First-principles data

vanadia (V2O5) (space group #43); r²SCAN (remark: signs depend on the cell's orientation); electronic term of the EO tensor element r42: -2.09 pm/V; electronic term of the EO tensor element r33: -2.28 pm/V; electronic term of the EO tensor element r51: -1.45 pm/V; electronic term of the EO tensor element r23: -1.48 pm/V; electronic term of the EO tensor element r13: -1.08 pm/V
BaGd2PdO5 (space group #127); r²SCAN; magnetic moment: 0.00 μ_B/atom